{"compound": "bare C54-TiSi2(001)", "system": "reaction C4H9S* → C4H9* + S* at a full inhibitor layer of butanethiol (bound by BuSH → C4H9S* + H*; 5.1 per nm²), 1.57 nm² cell", "method": "transition-state theory on rev-vdW-DF2//r2SCAN+rVV10", "remark": "r2SCAN+rVV10 missed its lab check on layers' densities and losses; the products may lie far above their lowest places; the slab has a lower form; with estimated vibrations", "log10 kr (reverse reaction, kr in s⁻¹) at 250 °C": 8.7}